At the PBE0@PBE level, ordered W0.75Mo0.25SeTe (Pmm2, orthorhombic) shows a calculated bandgap of 1.73 eV.
According to r2SCAN+D3(BJ), trigonal Se (P3221, trigonal) has a calculated bandgap of 1.11 eV. Experimentally, it has a band gap of 1.74 eV (hexagonal, 300 K).